DFT results

gallium monotelluride (GaTe), nanosheet / PBE+D3(BJ) / minimum optical phonon frequency ω_min at the Γ point (imaginary modes negative) 42.55 1/cm
CuHgSTe (space group No. 156) / GGA-PBEsol / minimum optical phonon frequency ω_min at the Γ point (imaginary modes negative) 35.19 1/cm
hexagonal disilver oxide (space group No. 164), +3% isotropic strain within the (0001) plane / r2SCAN meta-GGA / minimum optical phonon frequency ω_min at the Γ point (imaginary modes negative) 131.3 1/cm
Ni3Co3Fe2 (space group No. 99) / EAM (force field) / minimum optical phonon frequency ω_min at the Γ point (imaginary modes negative) 147.0 1/cm
Al3P2As (space group No. 164) / GGA-PBEsol / minimum optical phonon frequency ω_min at the Γ point (imaginary modes negative) 107.7 1/cm
In3ScB3 (space group No. 160) / PET-OMat-S (machine-learned potential) / minimum optical phonon frequency ω_min at the Γ point (imaginary modes negative) 76.30 1/cm
Ni4GeSi3 (space group No. 146) / GGA-PBE / minimum optical phonon frequency ω_min at the Γ point (imaginary modes negative) 99.78 1/cm
Y4Se3 (space group No. 166) / WC / minimum optical phonon frequency ω_min at the Γ point (imaginary modes negative) 66.31 1/cm